Computed values

DFT-r2SCAN run on copper (Cu) in Fm-3m, W_Cu-B_i pair, periodic simulation cell of 108 sites finished: W–B distance in the lowest-energy configuration found = 2.04 Å